Computed values

With r²SCAN, we obtain for Na2CdSnS4 [Pc, No. 7] a hydrostatic charge constant (dh) of 5.5 pC/N, a largest shear component of the piezoelectric tensor dij of 44.0 pC/N and a highest piezoelectric coupling k² for thickness-shear vibration of 19.3 %.
With r²SCAN, we obtain for zinc-blende MgS a hydrostatic charge constant (dh) of 0.0 pC/N, a largest shear component of the piezoelectric tensor dij of 9.4 pC/N and a highest piezoelectric coupling k² for thickness-shear vibration of 4.9 %.